DFT results

With scalar-relativistic MP2, we obtain for an isolated Rh⁰–La⁰ atom pair (lowest electronic state found, classical scattering by the repulsive part of the potential, by centre-of-mass energy) (remark: not checked against measurements; less sure, as one determinant describes the pair poorly; far from CCSD(T), as second order isn't enough) a diffusion cross-section Q⁽¹⁾ at E = 100 eV of 4.94 Å², a diffusion cross-section Q⁽¹⁾ at E = 300 eV of 3.40 Å² and a diffusion cross-section Q⁽¹⁾ at E = 1000 eV of 1.99 Å². With r²SCAN + Boltzmann transport with a constant mean free path, we obtain for HgPPt5 (space group P4/mmm) (r2SCAN structure) (remark: not checked against measurements) a transverse orbital magnetoresistance Δρ/ρ at Bλ = 100 T nm (averaged over three axes) of 1.9 %, a transverse orbital magnetoresistance Δρ/ρ at Bλ = 1000 T nm (averaged over three axes) of 41 %, an orbital magnetoresistance with field parallel to current (average of three axes, B times mean free path = 100 T nm) of 0.59 % and an orbital magnetoresistance with field parallel to current (average of three axes, B times mean free path = 1000 T nm) of 13 %. Calculations on gaseous Co(tmeda)Cl2 (10 Pa in 100 Pa of N2, tmeda: tetramethylethylenediamine) with unimolecular rate theory on ωB97M(2)//PBE0-D3(BJ) (remark: the same calculation in ωB97M-V missed its lab check on main-group rates) yield a log10 of an upper bound on the total one-step unimolecular decomposition rate in s⁻¹ at 100 °C of -12.8, a log10 of an upper bound on the total one-step unimolecular decomposition rate in s⁻¹ at 200 °C of -6.2, a log10 of an upper bound on the total one-step unimolecular decomposition rate in s⁻¹ at 300 °C of -1.9, a log10 of an upper bound on the total one-step unimolecular decomposition rate in s⁻¹ at 400 °C of 1.1 and a temperature for an upper-limit total one-step unimolecular decomposition rate of 0.01 s⁻¹ of 295 °C. With r²SCAN+rVV10//rev-vdW-DF2, we obtain for the reaction Mo((CH3)3CN)2(N(CH3)2)2(NH3)* → Mo((CH3)3CN)2(HN(CH3)2)(N(CH3)2)(NH2)* on Mo/N-terminated β-Mo2N(001) (remark: this method puts whole depositions too far uphill; the program warned about an electronic state) an energy of reaction with all species adsorbed separately of 0.10 eV. With detailed balance with unit sticking on r²SCAN+rVV10//rev-vdW-DF2, we obtain for Mo(110) with adsorbed CH3NH2 (remark: the same calculation in rev-vdW-DF2 missed its lab check on binding energies) a log10 k_des (s⁻¹) at 200 °C of 2.4, a log10 k_des (s⁻¹) at 300 °C of 4.8 and a log10 k_des (s⁻¹) at 400 °C of 6.4. Calculations on a Se atom (bonded to 2 H, and to Ru of the surface) of intact adsorbed H2Se on clean (0001) surface of ruthenium (coverage 0.99 per nm²) with r²SCAN ΔSCF on r²SCAN+rVV10 geometries (remark: not checked against measurements; at best metastable, as a reacted form is lower) yield a work-function-corrected Se 3d5/2 binding energy shift vs. Se with 2 bonded H neighbours in H2Se vapour (Φ of the adsorbate-free surface added) of -1.32 eV, an initial-state contribution to ΔCEBE(Se 3d5/2) w.r.t. Se bonded to 2 H in an isolated H2Se molecule, with the work function φ of the adsorbate-free slab added of 2.10 eV and a final-state (FS) term of the Se 3d5/2 CLS (ref. Se bound to 2 H in H2Se gas, adsorbate-free surface WF added) of -3.42 eV. With r²SCAN + Landauer transport, we obtain for an asymmetric tilt grain boundary in fcc Rh with tilt axis [111], θ = 8.9° and GB planes (0 1 -1)/(1 5 -6) (remark: this method missed its lab check; a lower structure may exist) a resistance–area product (RA) of 0.173 fΩ m², a mean electron reflectivity seen from the (0 1 -1) grain of 28.2 %, a mean electron reflectivity seen from the (1 5 -6) grain of 29.2 % and a Landauer conductance per unit area of 1.655 ×10¹⁵ S/m². Calculations on interstitial Ru in amorphous Al2SiO5 (Fermi level at mid-gap) with DD-PBE0 on r²SCAN geometries (remark: not checked against measurements; a learned potential made the glass; a higher charge may be more stable) yield a most stable charge state of 1 e.